Formula & Space group & Theory & Remark & Result & lab value \\
\hline
CuI & P-3m1 & r2SCAN+rVV10 & - & largest phonon frequency in the Brillouin zone 177 cm-1; frequency of the highest longitudinal optical (LO) mode at the Γ point 175 cm-1; average phonon frequency 96 cm-1; Debye temperature θD from the average phonon frequency 184 K; largest phonon band gap 19 cm-1; zero-point energy (ZPE) 17.8 meV per atom & CuI (zinc blende, F-43m): zone-centre LO phonon 147 cm⁻¹ (190 K, Raman); CuI (zincblende, F-43m): Debye temperature 181 K \\
IrBaSbO₆ & P312 & r2SCAN & - & largest phonon frequency in the Brillouin zone 684 cm-1; average phonon frequency 350 cm-1; Debye temperature θD from the average phonon frequency 671 K; largest phonon band gap 90 cm-1; zero-point energy (ZPE) 65.1 meV per atom; heat capacity per unit mass at constant volume and 298 K 0.313 J/g·K & - \\
LaK₂Cl₅ & Pnma & r2SCAN+rVV10 & - & largest phonon frequency in the Brillouin zone 260 cm-1; frequency of the highest longitudinal optical (LO) mode at the Γ point 260 cm-1; average phonon frequency 136 cm-1; Debye temperature θD from the average phonon frequency 260 K; largest phonon band gap 0 cm-1; zero-point energy (ZPE) 25.2 meV per atom & - \\
IrPtCaO₆ & P-31c & r2SCAN & - & largest phonon frequency in the Brillouin zone 687 cm-1; average phonon frequency 377 cm-1; Debye temperature θD from the average phonon frequency 723 K; largest phonon band gap 142 cm-1; zero-point energy (ZPE) 70.1 meV per atom; heat capacity per unit mass at constant volume and 298 K 0.318 J/g·K & - \\
škáchaite (CaCoC₂O₆) & - & r2SCAN+U & - & largest phonon frequency in the Brillouin zone 1555 cm-1; frequency of the highest longitudinal optical (LO) mode at the Γ point 1555 cm-1; average phonon frequency 555 cm-1; Debye temperature θD from the average phonon frequency 1066 K; largest phonon band gap 304 cm-1; zero-point energy (ZPE) 103.3 meV per atom & - \\
HgCu₂SiS₄ & I-42m & r2SCAN & - & largest phonon frequency in the Brillouin zone 526 cm-1; frequency of the highest longitudinal optical (LO) mode at the Γ point 521 cm-1; average phonon frequency 218 cm-1; Debye temperature θD from the average phonon frequency 419 K; largest phonon band gap 89 cm-1; zero-point energy (ZPE) 40.6 meV per atom & - \\
NiFeO₅P & Pnma & r2SCAN+U & - & largest phonon frequency in the Brillouin zone 1183 cm-1; frequency of the highest longitudinal optical (LO) mode at the Γ point 1183 cm-1; average phonon frequency 456 cm-1; Debye temperature θD from the average phonon frequency 874 K; largest phonon band gap 305 cm-1; zero-point energy (ZPE) 84.7 meV per atom & - \\
MgCsF₃ & Pm-3m & r2SCAN & - & largest phonon frequency in the Brillouin zone 436 cm-1; frequency of the highest longitudinal optical (LO) mode at the Γ point 436 cm-1; average phonon frequency 226 cm-1; Debye temperature θD from the average phonon frequency 434 K; largest phonon band gap 39 cm-1; zero-point energy (ZPE) 42.0 meV per atom & - \\
Mg2Se3O8 & C2/c & r2SCAN & - & largest phonon frequency in the Brillouin zone 878 cm-1; frequency of the highest longitudinal optical (LO) mode at the Γ point 878 cm-1; average phonon frequency 379 cm-1; Debye temperature θD from the average phonon frequency 726 K; largest phonon band gap 34 cm-1; zero-point energy (ZPE) 70.4 meV per atom & - \\
C₂H₁₀As₂N₂O₄ & C2/c & r2SCAN+rVV10 & - & largest phonon frequency in the Brillouin zone 3126 cm-1; frequency of the highest longitudinal optical (LO) mode at the Γ point 3126 cm-1; average phonon frequency 1119 cm-1; Debye temperature θD from the average phonon frequency 2146 K; largest phonon band gap 906 cm-1; zero-point energy (ZPE) 208.0 meV per atom & - \\
ZnMn₃N antiperovskite & - & r2SCAN & - & largest phonon frequency in the Brillouin zone 633 cm-1; average phonon frequency 264 cm-1; Debye temperature θD from the average phonon frequency 506 K; largest phonon band gap 125 cm-1; zero-point energy (ZPE) 49.1 meV per atom; heat capacity per unit mass at constant volume and 298 K 0.435 J/g·K & - \\
MnCu₃Se₄ & P-43m & r2SCAN & - & largest phonon frequency in the Brillouin zone 284 cm-1; average phonon frequency 151 cm-1; Debye temperature θD from the average phonon frequency 291 K; largest phonon band gap 76 cm-1; zero-point energy (ZPE) 28.2 meV per atom; heat capacity per unit mass at constant volume and 298 K 0.337 J/g·K & - \\
Co₄YB₄ & P4₂/nmc & r2SCAN & - & largest phonon frequency in the Brillouin zone 819 cm-1; average phonon frequency 354 cm-1; Debye temperature θD from the average phonon frequency 680 K; largest phonon band gap 202 cm-1; zero-point energy (ZPE) 65.9 meV per atom; heat capacity per unit mass at constant volume and 298 K 0.471 J/g·K & - \\
GaAuS₂ & R-3m & r2SCAN & - & largest phonon frequency in the Brillouin zone 441 cm-1; average phonon frequency 202 cm-1; Debye temperature θD from the average phonon frequency 387 K; largest phonon band gap 63 cm-1; zero-point energy (ZPE) 37.5 meV per atom; heat capacity per unit mass at constant volume and 298 K 0.272 J/g·K & - \\
Au₂Sr₃ & R-3 & r2SCAN & - & largest phonon frequency in the Brillouin zone 134 cm-1; average phonon frequency 76 cm-1; Debye temperature θD from the average phonon frequency 146 K; largest phonon band gap 0 cm-1; zero-point energy (ZPE) 14.2 meV per atom; heat capacity per unit mass at constant volume and 298 K 0.187 J/g·K & - \\
ordered Sn₀.₅Ge₀.₅O₂ & I4₁md & r2SCAN & - & largest phonon frequency in the Brillouin zone 831 cm-1; average phonon frequency 411 cm-1; Debye temperature θD from the average phonon frequency 789 K; largest phonon band gap 13 cm-1; zero-point energy (ZPE) 76.5 meV per atom; heat capacity per unit mass at constant volume and 298 K 0.418 J/g·K & - \\
Pd3Tl2S2 & R-3m & r2SCAN & - & largest phonon frequency in the Brillouin zone 342 cm-1; average phonon frequency 142 cm-1; Debye temperature θD from the average phonon frequency 272 K; largest phonon band gap 64 cm-1; zero-point energy (ZPE) 26.3 meV per atom; heat capacity per unit mass at constant volume and 298 K 0.209 J/g·K & - \\
IrLi₈O₆ & R-3 & r2SCAN & has imaginary modes; may be too low, without LO-TO splitting & largest phonon frequency in the Brillouin zone 695 cm-1 & - \\
Zn₂Sc & P6₃/mmc & r2SCAN & - & largest phonon frequency in the Brillouin zone 256 cm-1; average phonon frequency 152 cm-1; Debye temperature θD from the average phonon frequency 291 K; largest phonon band gap 0 cm-1; zero-point energy (ZPE) 28.2 meV per atom; heat capacity per unit mass at constant volume and 298 K 0.406 J/g·K & - \\
TiNiSi-type CoMnGe & - & r2SCAN & - & largest phonon frequency in the Brillouin zone 317 cm-1; average phonon frequency 199 cm-1; Debye temperature θD from the average phonon frequency 382 K; largest phonon band gap 0 cm-1; zero-point energy (ZPE) 37.0 meV per atom; heat capacity per unit mass at constant volume and 298 K 0.369 J/g·K & - \\
Gd2OSeF2 & P63/m & r2SCAN & - & largest phonon frequency in the Brillouin zone 529 cm-1; average phonon frequency 230 cm-1; Debye temperature θD from the average phonon frequency 441 K; largest phonon band gap 0 cm-1; zero-point energy (ZPE) 42.7 meV per atom; heat capacity per unit mass at constant volume and 298 K 0.296 J/g·K & - \\
ordered YAgSe₀.₅S₁.₅ & Cm & r2SCAN & - & largest phonon frequency in the Brillouin zone 319 cm-1; frequency of the highest longitudinal optical (LO) mode at the Γ point 319 cm-1; average phonon frequency 154 cm-1; Debye temperature θD from the average phonon frequency 295 K; largest phonon band gap 0 cm-1; zero-point energy (ZPE) 28.6 meV per atom & - \\
V₂IrBaO₈ & P-3 & r2SCAN & has imaginary modes; may be too low, without LO-TO splitting & largest phonon frequency in the Brillouin zone 946 cm-1 & - \\
FeSr₂AsO₆ & Fm-3m & r2SCAN+U & - & largest phonon frequency in the Brillouin zone 771 cm-1; average phonon frequency 328 cm-1; Debye temperature θD from the average phonon frequency 628 K; largest phonon band gap 91 cm-1; zero-point energy (ZPE) 60.9 meV per atom; heat capacity per unit mass at constant volume and 298 K 0.493 J/g·K & - \\